First-principles data

## GaMe3 adsorbed on GaN(0001), with three Cl for every four top Ga atoms, 0.95 intact molecules per nm²
r²SCAN+rVV10 results
remark: not checked against measurements; partly dissociated, with a bond stretched by over 18%; the slab has an unscreened polarization field; at best metastable, as a reacted form is lower in r2SCAN+rVV10; a bond of the surface opens
adsorption energy (negative if bound): -0.73 eV